Q: What does r²SCAN+rVV10 give for COS adsorbed on amorphous SiO2 with 4.1 OH per nm² (coverage 0.69 per nm², intact) (remark: this method missed its lab check; one small patch, and a learned potential made the glass; the surface is metastable, as it has a lower form)?
A: The adsorption energy (negative if bound) is -0.46 eV.

Q: What does rev-vdW-DF2//r²SCAN+rVV10 give for HNEt2 adsorbed on Si(100)-(2×1), with one Cl on each dimer atom (coverage 0.85 per nm², intact) (remark: not checked against measurements)?
A: The adsorption energy (negative if bound) is -0.33 eV.

Task: estimate the r²SCAN+rVV10 result for Sb(NMe2)3 adsorbed on hydroxylated α-Al2O3(0001), with 15.3 bridging OH per nm² (coverage 0.73 per nm², intact) (remark: not checked against measurements).
Answer: adsorption energy (negative if bound) -0.86 eV

Q: What does ωB97M-V//r²SCAN+rVV10 give for atomic F adsorbed on hydroxylated monoclinic HfO2(-111), with 2.3 terminal OH and 2.3 bridging OH per nm² (coverage 0.76 per nm²) (remark: not checked against measurements)?
A: The adsorption energy (negative if bound) is -2.54 eV and the adsorption energy (against half a free F2 molecule) is -1.72 eV.